DFT results

When Au2Lu5Na3O10 in R-3m, rhombohedral is calculated with r²SCAN, the volume is 14 Å³ per atom.